Simulation summary

crystal, space group, case, functional, result
Mn5Fe2S8, Cm, -, r2SCAN meta-GGA, total magnetic moment per atom 1.00 μB/atom
Fe6NiRh4Ga, Pmmm, "double counting: fixed, bands: r2scan, kelvin: 600", r2SCAN+DMFT at 600 K with a fixed double counting, "DMFT magnetic-ion character of the band-edge states (lesser of the two edge values, 0 if there is no gap or a broad band defines it) 0.00 %"
ScRu3Ge, P4/nmm, -, r2SCAN meta-GGA, volume per atom 15.7 Å^3/atom
Ga3Bi5, C2/m, -, r2SCAN+rVV10, total magnetic moment per atom 0.00 μB/atom
SrMo2O7, Pa-3, -, r2SCAN meta-GGA, volume per atom 24.9 Å^3/atom
NaTiHg, P2_1/c, -, r2SCAN meta-GGA, volumetric mass density 6.70 g/cc; formation energy ΔE_cp relative to the most competing phases 62 meV per atom; E_coh per atom 2.20 eV per atom; Fermi-level density of states 0.58 per eV per atom
ZrGe7, R-3m, -, r2SCAN meta-GGA, formation energy per atom 0.12 eV per atom
LaGa2P3, Amm2, -, r2SCAN+rVV10, volume per atom 22.7 Å^3/atom